Simulation summary

- Cd2Zn3Se4Te (Imm2): Stillinger-Weber (force field) VRH shear modulus G 28.17 GPa, Young's modulus (Voigt–Reuss–Hill average) 73.27 GPa, νH 0.300, vL (polycrystal) 4.208 km/s, polycrystalline shear wave velocity 2.248 km/s, Debye temperature ΘD from the average sound velocity 253.2 K
- titanium niobium nitride Ti5NbN6 (#164): PET-OMat-S (machine-learned potential) VRH shear modulus G 144.6 GPa, Young's modulus (Voigt–Reuss–Hill average) 369.2 GPa, elastic stiffness c11 458.0 GPa, elastic stiffness c12 169.7 GPa, elastic stiffness c13 198.5 GPa, elastic stiffness c33 432.4 GPa
- MgNa4Te2Br2 (#139): PET-MAD-S 1.6 (machine-learned potential) VRH shear modulus G 16.72 GPa, Young's modulus (Voigt–Reuss–Hill average) 41.50 GPa, elastic stiffness c11 57.72 GPa, elastic stiffness c12 21.01 GPa, elastic stiffness c13 13.71 GPa, elastic stiffness c33 36.55 GPa
- Fe2SbAsS2 (#2): MACE-MPA-0 (machine-learned potential) VRH shear modulus G 88.80 GPa, Young's modulus (Voigt–Reuss–Hill average) 215.8 GPa, νH 0.215, vL (polycrystal) 6.059 km/s, polycrystalline shear wave velocity 3.650 km/s, Debye temperature ΘD from the average sound velocity 482.3 K
- GaLiSeS (#8): PET-OMAD-S (machine-learned potential) VRH shear modulus G 15.91 GPa, Young's modulus (Voigt–Reuss–Hill average) 41.88 GPa, maximum zone-centre phonon frequency ω_max of the modelled cell 492.3 cm-1, E_mix (ref. LiGaS2 and LiGaSe2, both R3m) 4.695 meV per atom, νH 0.316, vL (polycrystal) 4.016 km/s
- Ag4Al3InTe8 (C2): PET-OMat-S (machine-learned potential) VRH shear modulus G 15.37 GPa, Young's modulus (Voigt–Reuss–Hill average) 40.92 GPa, maximum zone-centre phonon frequency ω_max of the modelled cell 302.4 cm-1, E_mix (ref. AgInTe2 and AgAlTe2, both I-42d) 2.188 meV per atom, νH 0.331, vL (polycrystal) 3.390 km/s
- zinc nickel indium oxide ZnNiIn4O8 (#216): PET-OMat-S (machine-learned potential) VRH shear modulus G 44.31 GPa, Young's modulus (Voigt–Reuss–Hill average) 119.8 GPa, maximum zone-centre phonon frequency ω_max of the modelled cell 556.5 cm-1, E_mix (ref. ZnIn2O4 and NiIn2O4, both Fd-3m) 0.199 meV per atom
- ordered Sn0.75Ge0.25Se (#160): PET-OMat-S (machine-learned potential) VRH shear modulus G 16.65 GPa, Young's modulus (Voigt–Reuss–Hill average) 43.16 GPa, elastic stiffness c11 62.09 GPa, elastic stiffness c12 18.94 GPa, elastic stiffness c13 29.43 GPa, elastic stiffness c33 40.63 GPa
- scandium copper indium oxide ScCu2InO4 (#164): MACE-MPA-0 (machine-learned potential) VRH shear modulus G 36.15 GPa, Young's modulus (Voigt–Reuss–Hill average) 98.79 GPa, elastic stiffness c11 175.5 GPa, elastic stiffness c12 71.13 GPa, elastic stiffness c13 86.01 GPa, elastic stiffness c33 316.2 GPa
- ruthenium aluminum germanide Ru2AlGe (#123): DFT (PBE) VRH shear modulus G 99.88 GPa, Young's modulus (Voigt–Reuss–Hill average) 259.1 GPa, E_mix (ref. RuGe and RuAl, both Pm-3m) -31.51 meV per atom, νH 0.297, vL (polycrystal) 6.129 km/s, polycrystalline shear wave velocity 3.294 km/s
- ZrHf5C3N3 (#8): MACE-MPA-0 (machine-learned potential) VRH shear modulus G 140.8 GPa, Young's modulus (Voigt–Reuss–Hill average) 359.4 GPa, maximum zone-centre phonon frequency ω_max of the modelled cell 639.7 cm-1, E_mix (ref. Zr2CN and Hf2CN, both C2/m) -2.664 meV per atom
- aluminum sulfide Al2S3 (#167): r2SCAN+rVV10 VRH shear modulus G 60.51 GPa, Young's modulus (Voigt–Reuss–Hill average) 153.0 GPa, elastic stiffness c11 196.3 GPa, elastic stiffness c12 73.42 GPa, elastic stiffness c13 58.77 GPa, elastic stiffness c33 200.6 GPa
- Ru-Ir-Cu-Al compound Ru2Ir2CuAl3 (#119): PET-MAD-S 1.6 (machine-learned potential) VRH shear modulus G 108.8 GPa, Young's modulus (Voigt–Reuss–Hill average) 279.5 GPa, elastic stiffness c11 375.4 GPa, elastic stiffness c12 113.6 GPa, elastic stiffness c13 161.7 GPa, elastic stiffness c33 319.2 GPa
- magnesium cadmium zinc oxide Mg2CdZn3O6 (#157): DFT (PBE) VRH shear modulus G 38.82 GPa, Young's modulus (Voigt–Reuss–Hill average) 104.8 GPa, maximum zone-centre phonon frequency ω_max of the modelled cell 561.2 cm-1, E_mix (ref. CdZnO2 and MgZnO2, both P3m1) -10.22 meV per atom, νH 0.350, vL (polycrystal) 5.887 km/s
- Mg6As2BiSb (#42): DFT (PBE) VRH shear modulus G 18.59 GPa, Young's modulus (Voigt–Reuss–Hill average) 47.96 GPa, maximum zone-centre phonon frequency ω_max of the modelled cell 304.3 cm-1, E_mix (ref. Mg3AsSb and Mg3AsBi, both Pm) -0.150 meV per atom
- ordered HgSe0.5S0.5 (#115): AM05 (remark: doubtful) VRH shear modulus G 11.80 GPa, Young's modulus (Voigt–Reuss–Hill average) 32.94 GPa, νH 0.396, vL (polycrystal) 3.010 km/s, polycrystalline shear wave velocity 1.250 km/s, Debye temperature ΘD from the average sound velocity 138.4 K
- ordered Sn0.125Si0.375Ge0.5 (#215): DFT (LDA) VRH shear modulus G 53.47 GPa, Young's modulus (Voigt–Reuss–Hill average) 130.1 GPa, E_mix (ref. SiGe and SnGe, both F-43m) 32.82 meV per atom, νH 0.217, calculated Vickers hardness (empirical relation) 8.074 GPa, vL (polycrystal) 5.646 km/s
- ordered Hf0.5Zr0.5N (#187): PET-OMat-S (machine-learned potential) VRH shear modulus G 140.5 GPa, Young's modulus (Voigt–Reuss–Hill average) 352.1 GPa, elastic stiffness c11 451.0 GPa, elastic stiffness c12 143.8 GPa, elastic stiffness c13 116.7 GPa, elastic stiffness c33 479.0 GPa
- Ta-Co-Ni compound TaCo2Ni (#166): SevenNet-0 (machine-learned potential) VRH shear modulus G 52.82 GPa, Young's modulus (Voigt–Reuss–Hill average) 147.9 GPa, elastic stiffness c11 325.3 GPa, elastic stiffness c12 227.4 GPa, elastic stiffness c13 196.4 GPa, elastic stiffness c33 339.1 GPa
- MoW5CoIr (Pmm2): PET-OMat-S (machine-learned potential) VRH shear modulus G 110.1 GPa, Young's modulus (Voigt–Reuss–Hill average) 291.6 GPa, maximum zone-centre phonon frequency ω_max of the modelled cell 278.2 cm-1, E_mix (ref. Mo6CoIr and W6CoIr, both Pm-3) -2.321 meV per atom
- MgBaNa2PNO8 (#143): MACE-MPA-0+D3(BJ) (machine-learned potential) VRH shear modulus G 39.76 GPa, Young's modulus (Voigt–Reuss–Hill average) 100.9 GPa, maximum zone-centre phonon frequency ω_max of the modelled cell 1065 cm-1, E_mix (ref. Na2BaMgP2O8 and Na2BaMgN2O8, both P-3) 9.677 meV per atom, νH 0.269, vL (polycrystal) 5.806 km/s
- ordered ZnGa0.5Al1.5O4 (#166): MACE-MPA-0+D3(BJ) (machine-learned potential) VRH shear modulus G 92.86 GPa, Young's modulus (Voigt–Reuss–Hill average) 240.5 GPa, elastic stiffness c11 340.4 GPa, elastic stiffness c12 130.4 GPa, elastic stiffness c13 112.6 GPa, elastic stiffness c33 370.1 GPa
- BiSbP2O10 (#2): MACE-MPA-0 (machine-learned potential) VRH shear modulus G 38.18 GPa, Young's modulus (Voigt–Reuss–Hill average) 95.46 GPa, maximum zone-centre phonon frequency ω_max of the modelled cell 976.9 cm-1
- Sn2CdZnO4 (P4/mmm): MACE-MPA-0 (machine-learned potential) VRH shear modulus G 18.87 GPa, Young's modulus (Voigt–Reuss–Hill average) 53.35 GPa, elastic stiffness c11 133.3 GPa, elastic stiffness c12 84.05 GPa, elastic stiffness c13 89.05 GPa, elastic stiffness c33 133.4 GPa